| Crystal | Case | Functional | Remark | Stable charge across the gap of amorphous In2O3 [e] |
|---|---|---|---|---|
| an O vacancy with added N near the interface of amorphous HfO2 on amorphous In2O3 | 6.5 Å into the amorphous In2O3 from interface 1 | r2SCAN | one site in one model; shallow levels aren't counted; includes a wider rearrangement of the stack | 4 |